According to binary-encounter-Bethe (BEB) theory on G0W0 levels//ωB97X-D3(BJ), gaseous benzotriazole (remark: not checked against measurements) has a total electron-impact ionization cross section at 10 eV of 0.244 Å², a total electron-impact ionization cross section at 12 eV of 1.04 Å², a total electron-impact ionization cross section at 15 eV of 2.92 Å², a total electron-impact ionization cross section at 20 eV of 6.58 Å², a total electron-impact ionization cross section at 30 eV of 12.3 Å² and a total electron-impact ionization cross section at 50 eV of 17.3 Å².

According to binary-encounter-Bethe (BEB) theory on G0W0 levels//ωB97X-D3(BJ), gaseous NiH(dmap) (name: (1-dimethylamino-2-propoxo)hydridonickel) (remark: not checked against measurements) has a total electron-impact ionization cross section at 10 eV of 0.199 Å², a total electron-impact ionization cross section at 12 eV of 0.932 Å², a total electron-impact ionization cross section at 15 eV of 2.68 Å², a total electron-impact ionization cross section at 20 eV of 6.82 Å², a total electron-impact ionization cross section at 30 eV of 13.4 Å² and a total electron-impact ionization cross section at 50 eV of 19.5 Å².

At the binary-encounter-Bethe (BEB) theory on G0W0 levels//ωB97X-D3(BJ) level, gaseous SiMe3I (name: iodotrimethylsilane) (remark: not checked against measurements) shows a total electron-impact ionization cross section at 10 eV of 0.224 Å², a total electron-impact ionization cross section at 12 eV of 1.36 Å², a total electron-impact ionization cross section at 15 eV of 3.73 Å², a total electron-impact ionization cross section at 20 eV of 8.36 Å², a total electron-impact ionization cross section at 30 eV of 14.3 Å² and a total electron-impact ionization cross section at 50 eV of 18.3 Å².

According to binary-encounter-Bethe (BEB) theory on G0W0 levels//ωB97X-D3(BJ), gaseous LaCl2(SH) (name: dichloro(sulfanyl)lanthanum) (remark: not checked against measurements) has a total electron-impact ionization cross section at 10 eV of 0.0237 Å², a total electron-impact ionization cross section at 12 eV of 0.920 Å², a total electron-impact ionization cross section at 15 eV of 3.92 Å², a total electron-impact ionization cross section at 20 eV of 8.10 Å², a total electron-impact ionization cross section at 30 eV of 13.1 Å² and a total electron-impact ionization cross section at 50 eV of 16.7 Å².